Within transition-state theory on HSE06-D3(BJ)//r2SCAN+rVV10, the reaction NH3(g) + CH3* → NH2* + CH4(g) (exchange with a surface group; the molecule's H atom bonds to the surface group's C atom, and the rest of the molecule stays on the surface) at a surface Ga atom on GaN(0001) under −1.5% lateral strain with an adlayer of hydrogen outside the reaction site (0.75 ML H coverage, H on an adjacent Ga, 1.02 nm² surface cell) (remark: not checked against measurements) is found to have a log10 r (r in s⁻¹ per free site), from the gas phase at 1 Torr and 700 °C of 3.8, a log10 r (r in s⁻¹ per free site), from the gas phase at 1 Torr and 900 °C of 3.5, a log10 r (r in s⁻¹ per free site), from the gas phase at 1 Torr and 1100 °C of 3.3, a log10[k(700 °C)/s⁻¹], starting from the adsorbed state of 5.5, a log10[k(900 °C)/s⁻¹], starting from the adsorbed state of 6.8 and a log10[k(1100 °C)/s⁻¹], starting from the adsorbed state of 7.8.

The ligand transfer F* + B(CH3)3 → CH3* + BF(CH3)2, which hands CH3 to the added Zr atom (originally bonded to 6 F) on β-ZrF4(100) with one added ZrF4 unit (1.54 nm² cell) was studied in r2SCAN+rVV10, where its atomic charge of the reacting Zr atom at the transition state from Bader analysis equals 2.74 e, its atomic charge of the reacting F atom at the transition state from Bader analysis equals -0.84 e, its atomic charge of the reacting B atom at the transition state from Bader analysis equals 2.15 e and its atomic charge of the reacting C atom at the transition state from Bader analysis equals -0.51 e.

O_i in amorphous InGaZnO₄ generated with a cooling rate of 270 K/ps (site whose q = 0 relaxed structure is a peroxide, cation distances 1.94 Å (Zn) and 1.98 Å (Zn) for one O, 1.93 Å (Zn) and 2.15 Å (In) for the other) was studied in HISS (remark: a learned potential made the glass; not checked against measurements, and a related check on crystals missed; one site in one model; includes a lasting rearrangement of the glass), where its (−2/0) charge transition level below the CBM equals 1.19 eV.

The etch step (*Si)2(*SiH)SiF + HF(g) → (*Si)(*SiH)SiF2 + *SiH (HF breaking the Si-Si back bond; doped with P; P in place of a subsurface Si, two bonds from the site) on (100) silicon with a 2×1 dimer reconstruction and every dimer atom singly H-terminated (1.18 nm² slab model) was studied in RPBE//r2SCAN+rVV10 (remark: not checked against measurements; a state is metallic, and so sensitive to the k-mesh), where its ΔE_ads prior to reaction (< 0 when bound) equals -0.05 eV and its reaction energy ΔE at the best site identified (product minus isolated reactants) equals -0.36 eV.

the aqueous cleavage of the Si-H bond of SiH(SiH3)2-H (a cluster model of silicon) by HF2⁻ (1 further explicit water, etchant at 1 mol/L, associative path) was studied in ωB97M-V/SMD//B3LYP-D4 (remark: this method missed its lab check; rough, as its top isn't a saddle; with so few waters the barrier may be far off), where its log10 of the per-bond transition state theory rate in s⁻¹ at 25 °C in 1 M etchant equals -1.3 and its log10 of the dilute-limit bimolecular TST rate constant per bond in M⁻¹ s⁻¹ at 25 °C equals -1.3.

Within HISS, Cl on O's site in amorphous In-Ga oxide (In:Ga = 1:5) (at an O site originally bonded to Ga at 1.91 Å, Ga at 2.06 Å, Ga at 2.07 Å, In at 2.33 Å) (remark: a learned potential made the glass; not checked against measurements; one site in one model; includes a lasting rearrangement of the glass) is found to have a Fermi level, counted upwards from the conduction band minimum, at which the ion takes two electrons and parts into a neutral O vacancy and a distant ion (charge +1) of 0.15 eV.

Within harmonic transition-state theory on r2SCAN+rVV10//rev-vdW-DF2, the surface reaction SiH₃CH₃(ads) → SiH₂CH₃(ads) + H(ads) on Ni/Si-terminated NiSi(111) initially covered with CH₃ at 5.2 per nm² (lateral cell area: 1.16 nm²) (remark: the same calculation in rev-vdW-DF2 missed its lab check on clean surfaces' barriers; DFT didn't follow the whole path) is found to have a base-10 logarithm of the forward reaction rate constant in s⁻¹ at 200 °C of 6.1, a base-10 logarithm of the forward reaction rate constant in s⁻¹ at 300 °C of 6.8, a base-10 logarithm of the forward reaction rate constant in s⁻¹ at 400 °C of 7.3 and a log10 kb (s⁻¹ per site, unit coverages) at 300 °C of 6.8.

Mo at the Ge position (Mo_Ge) in argutite (germanium dioxide) (charge +1, spin 1/2, about D2h symmetry, nucleus: Ge with 6 O at 1.85 to 1.92 Å, 2.94 Å from the atom with the most spin, mean of 2 alike) was studied in HSE (remark: the sign means little, as η is near 1), where its ⁷³Ge NQCC (eQV_zz/h) equals -17.3 MHz and its η equals 0.96.

Within harmonic transition-state theory on optB88-vdW//rev-vdW-DF2, the step Al(N(CH₃)₂)Cl₂* → AlCl₂* + N(CH₃)₂* on the Al/Ru-terminated RuAl(110) surface (remark: the same calculation in rev-vdW-DF2 missed its lab check on barriers) is found to have a base-10 logarithm of the forward reaction rate constant in s⁻¹ at 200 °C of 5.8, a base-10 logarithm of the forward reaction rate constant in s⁻¹ at 300 °C of 7.0, a base-10 logarithm of the forward reaction rate constant in s⁻¹ at 400 °C of 7.9, a log10 kb (s⁻¹ per site, unit coverages) at 300 °C of 11.7 and a log10 of the probability of reaction per surface impingement from the gas at 300 °C of 0.0.

the 8-formula-unit SrTiO₃ perovskite supercell with 2 Ba substituted for Sr and 2 Zr for Ti (single SQS, relaxed to zero stress) was studied in DFT-LDA (remark: not checked against measurements), where its energy with respect to 0.75 SrTiO₃ + 0.25 BaZrO₃ in their perovskite phases equals 119.1 meV per formula unit.

the polar Pca2₁ phase of ZrO₂ with 3.12 cat.% Si and 3.12 cat.% Ti (fully relaxed, one Zr₃₀SiTiO₆₄ SQS, uniform switching through the tetragonal P4_2/nmc structure) was studied in GGA-PBEsol (remark: not checked against measurements; the polar phase is strongly distorted), where its switching barrier Eb equals 19.2 meV per formula unit, its E_reversed − E_initial (dopants fixed in place) equals 4.0 meV per formula unit and its spontaneous polarisation along c, taken as half the switched charge equals 42.8 μC cm⁻².

The etch step (*GeH)(*Si)2Si(OH) + HF(g) + H2O(g) → (*GeH)(*Si)SiF(OH) + *SiH + H2O(g) (HF breaking the Si-Si back bond, with H2O as the proton's relay) on (100)-oriented Si₀.₅Ge₀.₅ with every surface dimer passivated as Si–OH and Ge–H, on alternate sides of the dimer row (scission of the 2.35 Å bond at the Si center initially coordinated by one O (1.66 Å), two Si (2.35, 2.36 Å) and one Ge (2.47 Å), 1.22 nm² cell) was studied in HSE06-D3(BJ)//r2SCAN+rVV10 (remark: its k-points omit Γ, so the gap may be too wide; one random arrangement of the alloy), where its theoretical thin-slab bandgap (before the etch step, surface states included) equals 1.89 eV, its position of the slab's highest filled level prior to reaction, with the vacuum level set to zero equals -4.99 eV and its E_LUMO − E_vac of the slab before reaction equals -3.10 eV.